LAK on r2SCAN geometries predicts that an O atom (bonded to 2 In and 1 Ga; to 3 In and 1 Ga without the defect; 3.37 Å from the defect) at an O vacancy (charge 0; the missing O was bonded to 2 In, 1 Ga and 1 Zn; nearest metals Zn at 1.8 Å, Ga at 1.9 Å, In at 2.6 Å, In at 2.6 Å and Ga at 3.3 Å) in underdense amorphous InGaZnO4 of density 4.75 g/cm³ (remark: such values missed their lab check; a learned potential made the glass) has a nuclear quadrupole coupling constant C_Q of ¹⁷O of 1.94 MHz.